DFT results

Formula & Case & Functional & Remark & Infrared intensity (per cell, field normal to the surface) [km/mol] \\
\hline
α-cristobalite SiO$_{2}$(101) surface with 4.9 single silanol groups per nm² & band of the scissor of CH2 bonded to C and Zn (one mode per cell) at the reacting site after the step Hf-O-H* + ZnEt2 → Hf-O-ZnEt* + C2H6 (earlier: HfCl4 binds at O-H and loses Cl as HCl, then H2O replaces the grafted group's Cl with OH, releasing HCl (three times)), cell area 1.6 nm² & r2SCAN+rVV10 & not checked against measurements; the product may have lower forms & 0.6 \\